Simulation summary

## monoclinic Nb4MnRuIr6 intermetallic (space group C2/m)
PET-OMat-S (machine-learned potential) results
formation energy: -0.49 eV/atom

## orthorhombic tungsten aluminum oxide (WAlO4) (space group Pmmm)
DFT (LDA) results
remark: doubtful: it includes the strain energy of another functional's geometry
formation energy: -2.66 eV/atom

## orthorhombic NbRuAu intermetallic (space group Cmcm)
vdW-DF results
remark: doubtful: it includes the strain energy of another functional's geometry
formation energy: -0.10 eV/atom

## monoclinic hafnium zirconium nickel silicide (Hf2ZrNi2Si3) (space group C2/m)
r2SCAN+rVV10 results
formation energy: -0.94 eV/atom

## triclinic Fe5Ni4Ir2Ga intermetallic (space group P1)
DFT-PBEsol results
formation energy: -0.09 eV/atom

## Y3SbO6 (space group R-3)
LAK results
remark: doubtful: it includes the strain energy of another functional's geometry
formation energy: -3.19 eV/atom

## tetragonal Ca3Zn2Ga intermetallic (space group P4/mmm)
DFT-PBEsol results
formation energy: -0.29 eV/atom

## Cu2Al2Se3Te (space group C2)
PET-OMat-S (machine-learned potential) results
formation energy: -0.54 eV/atom

## orthorhombic Ag3Au5Ga6 intermetallic (space group Amm2)
DFT-r2SCAN results
formation energy: -0.01 eV/atom

## tetragonal CrMn2Co intermetallic (space group P4/mmm)
optPBE-vdW results
remark: doubtful: it includes the strain energy of another functional's geometry
formation energy: -0.01 eV/atom

## tetragonal ZnGa2SiAs4 (space group I-42m)
SevenNet-0+D3(BJ) (machine-learned potential) results
formation energy: -0.23 eV/atom

## HfV3N4 (space group Pm-3m)
RPA@PBEsol results
remark: doubtful: it includes the strain energy of another functional's geometry
formation energy: -1.14 eV/atom

## tetragonal SrCa8Mg4 intermetallic (space group I4/mmm)
r2SCAN+SOC results
remark: doubtful: it includes the strain energy of another functional's geometry
formation energy: -0.01 eV/atom

## Ca3RuFe2O9 (space group P-3m1)
DFT-PBEsol results
formation energy: -1.96 eV/atom

## HfPdZn4 (space group P4/mmm)
DFT-PBEsol results
formation energy: -0.27 eV/atom

## monoclinic molybdenum rhenium sulfide (MoReS4) (space group Pc)
r2SCAN+D3(BJ) results
formation energy: -0.73 eV/atom

## trigonal potassium silver cobalt hydride (K2AgCoH6) (space group P-3m1)
DFT-HSE06 results
formation energy: -0.21 eV/atom

## orthorhombic FeCoPBr (space group Pmm2)
r2SCAN+rVV10 results
formation energy: 0.08 eV/atom

## orthorhombic TiSi2C3 (space group Imm2)
PET-OMat-S+D3(BJ) (machine-learned potential) results
formation energy: -0.11 eV/atom

## rhombohedral vanadium aluminum nitride (V2AlN) (space group R-3m)
DFT-HSE06 results
remark: doubtful: it includes the strain energy of another functional's geometry
formation energy: -0.78 eV/atom

## Ru6Pt (space group P-3m1)
PET-OMAD-S (machine-learned potential) results
formation energy: 0.02 eV/atom

## rhombohedral Sc4IrCu2Al intermetallic (space group R-3m)
PET-MAD-S 1.6 (machine-learned potential) results
formation energy: -0.57 eV/atom

## monoclinic lutetium sulfide (LuS2) (space group P21/c)
SevenNet-0 (machine-learned potential) results
formation energy: -1.64 eV/atom

## L10 TaIr
mBEEF results
remark: doubtful: it includes the strain energy of another functional's geometry
formation energy: -0.62 eV/atom